Calculated properties

According to r2SCAN+rVV10, the reaction Sn-O-H* + AlMe3 → Sn-O-AlMe2* + CH4 (next cycle's ligand exchange; following O-H* + SnCl4 → O-SnCl3* + HCl and then O-SnCl3* + H2O → O-SnCl2(OH)* + HCl and then O-SnCl2(OH)* + H2O → O-SnCl(OH)2* + HCl and then O-SnCl(OH)2* + H2O → O-Sn(OH)3* + HCl; the grafted Sn is bonded to one O and one OH of the surface) on α-cristobalite SiO$_{2}$(101) surface with 4.9 single silanol groups/nm² (periodic cell with a 1.63 nm² cross section) (remark: the starting surface has a lower form) has a d_Al–O (newly formed bond, final state) of 1.82 Å. According to DD-r2SCAN, the (N$_{\mathrm{O}}$–V$_{\mathrm{O}}$) defect complex in m-hafnium oxide (on O bonded to 4 Hf at 2.20 Å on average and O bonded to 3 Hf at 2.08 Å on average, magnetization 0 μB per cell at charge +1 and 1 μB per cell at charge 0) (remark: such values missed their lab check) has a ΔE$_{rel}$ at q = +1, initial geometry q = 0 of 1.23 eV, a S$_{HR}$ in charge state +1, from the geometry of charge state 0 of 40, an effective vibrational energy ħΩ of the charge +1 state along the +1/0 configuration coordinate of 26 meV, a ΔE$_{rel}$ at q = 0, initial geometry q = +1 of 1.20 eV, a S$_{HR}$ in charge state 0, from the geometry of charge state +1 of 38 and an effective vibrational energy ħΩ of the charge 0 state along the +1/0 configuration coordinate of 26 meV.